Computed values

At the PBEsol level, Cl at the coincidence interface of Ru(0001) with Al-terminated α-Al2O3(0001) (one solute per 0.76 nm² of interface, lattice-matched at 3:1 surface cells with a 30° twist, mismatch strain of -1.6% and -1.6% taken up by Al2O3) (remark: the same calculation in r2SCAN missed its lab check; an idealized interface, with no sites tried inside the Al2O3; the cell's two interfaces act on each other across the thin layer; a lower structure may exist) shows a Rice-Wang change in cleavage work per impurity atom (negative when embrittling), impurity left on the Ru side of the cleaved interface of -4.34 eV.
At the r2SCAN level, interstitial O at the tetragonal WSi2(110)/Si-terminated 3C-SiC(111) coincidence interface (one solute per 0.71 nm² of interface, lattice-matched at 4:9 surface cells with a 0.2° twist, mismatch strain of -1.7% and -2.5% taken up by SiC) (remark: this method missed its lab check; an idealized interface, with no sites tried inside the SiC) shows a free-surface minus interface segregation energy per solute atom (Rice-Wang, negative = embrittling), with the solute on the WSi2 fracture surface of -0.13 eV and a solute-induced change in the work of separation per unit area, with the solute left on the WSi2 fracture surface of -0.03 J/m2.
According to r2SCAN, Al segregated to the coincidence interface between Cu(001) and TiN(001) (one solute per 0.83 nm² of interface, lattice-matched at 13:9 surface cells with a 33.7° twist, mismatch strain of 1.5% and 1.5% taken up by TiN) (remark: this method missed its lab check; an idealized interface, with no sites tried inside the TiN) has a Rice-Wang change in cleavage work per impurity atom (negative when embrittling), impurity left on the Cu side of the cleaved interface of 0.11 eV and an areal change in interface separation energy caused by the solute, solute left on the Cu surface of 0.02 J/m2.
At the RPBE level, Cl substituting for Si at the coincidence interface of Si-terminated CoSi2(111) with bcc Ta(110) (1.22 nm² of interface per solute atom, supercell with 5:8 surface cells, rotation angle 24.7°, in-plane strains in Ta of 0.5% and -1.5%) (remark: the same calculation in r2SCAN missed its lab check; an idealized interface, with no sites tried inside the Ta; the conductor would break within itself first) shows a free-surface minus interface segregation energy per solute atom (Rice-Wang, negative = embrittling), with the solute on the CoSi2 fracture surface of -2.62 eV.
At the RPBE level, In at the Mo Σ3 (111) symmetric tilt GB with [1-10] tilt axis (bcc) (A = 0.69 nm² per solute) (remark: only its sign in r2SCAN was checked against measurements) shows a solute-induced change in the work of separation per solute atom in the Rice-Wang model, solute staying where cleavage leaves it (negative = embrittling) of -1.19 eV.
At the RPBE level, H (interstitial) at the CoSi2(111)∥Ru(0001) coincidence interface (CoSi2 termination: Si) (0.86 nm² of interface per solute atom, supercell with 7:13 surface cells, rotation angle 5.2°, in-plane strains in Ru of 2% and 2%) (remark: the same calculation in r2SCAN missed its lab check; an idealized interface, with no sites tried inside the Ru; the conductor would break within itself first) shows a Rice-Wang change in cleavage work per impurity atom (negative when embrittling), impurity left on the Ru side of the cleaved interface of -0.64 eV.
According to RPBE, Ga-doped Σ9 (221)[1-10] symmetric tilt grain boundary of fcc Al (A = 0.96 nm² per solute) (remark: only its sign in r2SCAN was checked against measurements) has a ΔW_sep per solute atom (Rice-Wang), solute at the most stable site of either fracture surface, negative for embrittlement of -0.28 eV.
According to RPBE, S_Ru substitutional defect at the coincidence-site interface of RuAl(110) and TiN(111) with Ti termination of TiN (one solute per 1.64 nm² of interface, lattice-matched at 13:21 surface cells with a 11.3° twist, mismatch strain of 1.7% and -1.2% taken up by TiN) (remark: the same calculation in r2SCAN missed its lab check; an idealized interface, with no sites tried inside the TiN; the conductor would break within itself first) has a free-surface minus interface segregation energy per solute atom (Rice-Wang, negative = embrittling), with the solute on the TiN fracture surface of -3.17 eV.
According to RPBE, palladium at the coincidence-lattice interface of copper (111) with the oxygen-terminated (0001) face of α-quartz SiO2 (one solute per 0.66 nm² of interface, lattice-matched at 4:1 surface cells with a 0° twist, mismatch strain of 2.8% and 2.8% taken up by SiO2) (remark: the same calculation in r2SCAN missed its lab check; an idealized interface, with no sites tried inside the SiO2; the fracture surfaces are metastable; the conductor would break within itself first; the bare oxygen-rich face may have a lower form) has a Rice-Wang change in cleavage work per impurity atom (negative when embrittling), impurity left on the Cu side of the cleaved interface of -0.20 eV.
At the RPBE level, As substituting for Si at the coincidence interface of tetragonal MoSi2(110) with Ti-terminated TiN(111) (one solute atom per 0.71 nm², matched at 4:9 surface cells, rotated by 0.1°, TiN strained by 0.9% and 0.6%) (remark: the same calculation in r2SCAN missed its lab check; an idealized interface, with no sites tried inside the TiN; the conductor would break within itself first) shows a free-surface minus interface segregation energy per solute atom (Rice-Wang, negative = embrittling), with the solute on the MoSi2 fracture surface of -0.56 eV.
At the r2SCAN level, Mo-decorated (21-31) twin boundary in hcp Ru (A = 0.93 nm² per solute) (remark: only its sign was checked against measurements; the host has moments that may be an artifact) shows a ΔW_sep per solute atom (Rice-Wang), solute at the most stable site of either fracture surface, negative for embrittlement of 0.00 eV and a ΔW_sep (solute at its lowest-energy fracture-surface site) of 0.00 J/m2.
According to RPBE, H at the Σ9 (114)[1-10] symmetric tilt grain boundary in fcc Rh (one solute atom per 1.23 nm²) (remark: only its sign in r2SCAN was checked against measurements; the fracture surfaces are metastable) has a solute-induced change in the work of separation per solute atom in the Rice-Wang model, solute staying where cleavage leaves it (negative = embrittling) of -0.61 eV.